First-principles data

Cu₂Mg₃Se₅ [R3̄m, #166] / SOGGA / enthalpy of formation: -0.65 eV/atom
NiCoTe₂O₂ [P4mm, #99], -1.2% equibiaxial strain in (001) / PBEsol+SOC / net spin moment: 0.12 μ_B/atom
CuAgZr [I4mm, #107] / PBEsol (remark: without LO-TO splitting) / highest-frequency Γ mode without LO–TO splitting: 213 cm^-1
TiHf₅S₆ [P6̄2m, #189], +2% equibiaxial strain in (0001) / HSE06 / DOS within ~0.4 eV of E_F: 0.085 states/eV per atom / strain energy per atom: 11.81 meV per atom / average in-plane stress (σ_xx + σ_yy)/2 (tensile > 0): 5.521 GPa
WZrSe₃Te [P3m1, #156], at p = 4 GPa / MS-B86bl / calculated E_g: 0.00 eV
TiRuAu2 [P4/mmm] / LAK / DOS within ~0.2 eV of E_F: 0.458 states/eV per atom / average v_F: 2.354 10⁵ m/s
4H-silicon carbide, under +1.5% shear between [0001] and [11̄00] / PET-OMat-S (machine-learned potential) / minimum optical phonon frequency ω_min at the Γ point (imaginary modes negative): 191.2 cm^-1
Zn5SSe4 [R3m] / PET-OMAD-S (machine-learned potential) / volume per atom: 21.7 Å³ per atom
FePdOTe [P4/nmm, #129] / PBEsol / volume per atom: 15.5 Å³ per atom
Eu2BiSb2 [Immm] / r2SCAN / minimum optical phonon frequency ω_min at the Γ point (imaginary modes negative): 47.57 cm^-1
Zn₂MgSSeTe [P1, #1] / r2SCAN / static k value: 8.9
PdCsCl₃ [C2/m, #12] / HSE06 / minimum optical phonon frequency ω_min at the Γ point (imaginary modes negative): 19.23 cm^-1